DFT results

Task: estimate the MS2 result for trigonal PbSnBi2 (P3m1, #156) ((0001) in-plane biaxial strain of +1.5%).
Answer: electronic density of states near the Fermi level (within about 0.2 eV) 0.299 states/eV per atom

Q: What does PBE+U give for rhombohedral MgCuO2 (R-3m, #166)?
A: The electronic density of states near the Fermi level (within about 0.2 eV) is 0.753 states/eV per atom, the mean Fermi speed is 1.431 10⁵ m/s, the spin polarization near EF is -100 % and the largest local magnetic moment (spin contribution) is 0.587 μ_B.

Task: estimate the GGA-PBEsol result for tetragonal SrPbRu2O6 (I-42m, #121) ((110) in-plane biaxial strain of -1%).
Answer: electronic density of states near the Fermi level (within about 0.2 eV) 0.582 states/eV per atom, spin polarization near EF -21.55 %, largest local magnetic moment (spin contribution) 0.749 μ_B, elastic strain energy 2.727 meV/atom and average in-plane stress (tensile positive) -3.306 GPa

Task: estimate the GGA-PBEsol result for orthorhombic FeB (Pnma, #62) (nonmagnetic calculation).
Answer: electronic density of states near the Fermi level (within about 0.2 eV) 1.282 states/eV per atom and E − EFM (reference started ferromagnetic) 92.03 meV per Fe atom

Task: estimate the GFN1-xTB (tight binding) result for rhombohedral Ge2C3 (R3m, #160) ((0001) in-plane biaxial strain of -3%) (remark: doubtful: the result may have an error that comes from the set-up or the analysis).
Answer: electronic density of states near the Fermi level (within about 0.2 eV) 0.183 states/eV per atom

Task: estimate the GGA-PBE result for tetragonal EuPdRuAs2 (P4/nmm, #129) (remark: doubtful).
Answer: electronic density of states near the Fermi level (within about 0.2 eV) 0.823 states/eV per atom and spin polarization near EF 57.15 %

Q: What does PBE+D3(BJ) give for hexagonal YAsSe2Te2 (P-6m2, #187)?
A: The electronic density of states near the Fermi level (within about 0.2 eV) is 0.616 states/eV per atom.

Q: What does GGA-PBEsol give for Ni7Au (Fm-3m) (+4.5% shear strain between [110] and [001])?
A: The electronic density of states near the Fermi level (within about 0.2 eV) is 1.665 states/eV per atom, the spin polarization near EF is -80.20 %, the largest local magnetic moment (spin contribution) is 0.703 μ_B, the elastic strain energy is 9.110 meV/atom and the shear stress component is 5.808 GPa.

Task: estimate the GFN1-xTB (tight binding) result for TaSi3C4 (P3m1) (+1.6% uniaxial strain along [0001]).
Answer: electronic density of states near the Fermi level (within about 0.2 eV) 0.461 states/eV per atom, elastic strain energy 3.081 meV/atom and stress along the uniaxial loading direction (positive for tension) 5.100 GPa

Task: estimate the r²SCAN result for tetragonal LaTi2S4I (P4/mmm, #123) (cell parameters taken from YTi2S4I).
Answer: electronic density of states near the Fermi level (within about 0.2 eV) 0.476 states/eV per atom

Q: What does DFT-LDA give for Sr2ZrNbO6 (I4/m) (+2.4% biaxial strain in the (100) plane, other dimensions held)?
A: The electronic density of states near the Fermi level (within about 0.2 eV) is 0.234 states/eV per atom, the elastic strain energy is 19.37 meV/atom and the average in-plane stress (tensile positive) is 9.286 GPa.

Task: estimate the WC result for SmS (Fm-3m) (-2% uniaxial strain along [110]).
Answer: electronic density of states near the Fermi level (within about 0.2 eV) 3.866 states/eV per atom, mean Fermi speed 0.546 10⁵ m/s, spin polarization near EF 95.44 % and largest local magnetic moment (spin contribution) 5.623 μ_B

Task: estimate the SCAN result for tetragonal ordered Ba0.5Ca0.5NbO3 (P4/mmm, #123) (remark: doubtful).
Answer: electronic density of states near the Fermi level (within about 0.2 eV) 0.248 states/eV per atom

Task: estimate the PBEsol+D3(BJ) result for Li2AuSn (F-43m).
Answer: electronic density of states near the Fermi level (within about 0.2 eV) 0.239 states/eV per atom and mean Fermi speed 10.84 10⁵ m/s

Task: estimate the PW91 result for tetragonal Fe3Co2Ni (P4/mmm, #123) (remark: doubtful: the average over energy may be far from the value at the Fermi level itself, and can even change the other way).
Answer: electronic density of states near the Fermi level (within about 0.2 eV) 1.003 states/eV per atom and spin polarization near EF -73.45 %

Q: What does rSCAN give for orthorhombic Mg2CuO3 (Immm, #71)?
A: The electronic density of states near the Fermi level (within about 0.2 eV) is 0.108 states/eV per atom.

Q: What does revPBE give for monoclinic W2MoSi6 (C2/m, #12) ((001) in-plane biaxial strain of +0.75%)?
A: The electronic density of states near the Fermi level (within about 0.2 eV) is 0.087 states/eV per atom.

Task: estimate the revPBE result for SnGe (I-4m2) (+2.4% uniaxial strain along [110]).
Answer: electronic density of states near the Fermi level (within about 0.2 eV) 0.470 states/eV per atom and mean Fermi speed 12.03 10⁵ m/s

Task: estimate the r²SCAN result for cubic ordered Mn3Al0.5Ga0.5C (Fm-3m, #225) (ferromagnetic (111) planes stacked antiferromagnetically).
Answer: electronic density of states near the Fermi level (within about 0.2 eV) 0.856 states/eV per atom and largest local magnetic moment (spin contribution) 2.577 μ_B

Q: What does GGA-PBEsol give for MgZn3B (P6/mmm) (at 6 GPa)?
A: The electronic density of states near the Fermi level (within about 0.2 eV) is 0.309 states/eV per atom.

Task: estimate the GGA-PBEsol result for A15 V3Si ((111) in-plane biaxial strain of -0.5%).
Answer: electronic density of states near the Fermi level (within about 0.2 eV) 1.501 states/eV per atom, elastic strain energy 0.504 meV/atom and average in-plane stress (tensile positive) -1.440 GPa

Task: estimate the DFT-LDA result for rhombohedral Zr3CN (R3c, #161).
Answer: electronic density of states near the Fermi level (within about 0.2 eV) 0.781 states/eV per atom

Q: What does r²SCAN give for hexagonal CrAs (P63/mmc, #194)?
A: The electronic density of states near the Fermi level (within about 0.2 eV) is 0.493 states/eV per atom, the mean Fermi speed is 4.300 10⁵ m/s, the spin polarization near EF is 62.26 % and the largest local magnetic moment (spin contribution) is 3.108 μ_B.
As measured, CrAs (MnP type, Pnma) has an ordered moment of 1.7 μB (for Cr, double helical order).

Q: What does r²SCAN+D3(BJ) give for SbGaP2 (P3m1)?
A: The electronic density of states near the Fermi level (within about 0.2 eV) is 0.354 states/eV per atom.

Q: What does GGA-PBEsol give for A15 Mo3Si?
A: The electronic density of states near the Fermi level (within about 0.2 eV) is 0.494 states/eV per atom.

Task: estimate the GGA-PBEsol result for tetragonal GdYN2 (P4/mmm, #123).
Answer: electronic density of states near the Fermi level (within about 0.2 eV) 0.039 states/eV per atom, spin polarization near EF 62.19 % and largest local magnetic moment (spin contribution) 6.786 μ_B

Task: estimate the r²SCAN+D3(BJ)-ATM result for monoclinic TiSnTe4 (P2/m, #10) (+2% strain applied along the [010] axis).
Answer: electronic density of states near the Fermi level (within about 0.2 eV) 0.407 states/eV per atom, elastic strain energy 2.710 meV/atom and stress along the uniaxial loading direction (positive for tension) 1.268 GPa

Q: What does LAK give for orthorhombic AsTaSe4 (Cmmm, #65)?
A: The electronic density of states near the Fermi level (within about 0.2 eV) is 0.219 states/eV per atom.

Q: What does GGA-PBEsol give for tetragonal ordered Ba0.5Ca0.5HgO2 (P4/mmm, #123)?
A: The electronic density of states near the Fermi level (within about 0.2 eV) is 0.131 states/eV per atom.

Task: estimate the GGA-PBEsol result for tetragonal Hf2Ge2PI (P4mm, #99) (cell parameters taken from Hf2Si2PI) (remark: doubtful).
Answer: electronic density of states near the Fermi level (within about 0.2 eV) 0.186 states/eV per atom

Task: estimate the GGA-PBE result for a sheet of NbSe2.
Answer: electronic density of states near the Fermi level (within about 0.2 eV) 0.905 states/eV per atom

Task: estimate the SCAN result for RhCu (P-6m2) (-1% biaxial strain in the (0001) plane) (remark: doubtful: the run may have ended in a false, metastable or unconverged electronic or spin state).
Answer: electronic density of states near the Fermi level (within about 0.2 eV) 1.294 states/eV per atom, mean Fermi speed 2.830 10⁵ m/s, largest local magnetic moment (spin contribution) 0.000 μ_B and elastic strain energy 13.96 meV/atom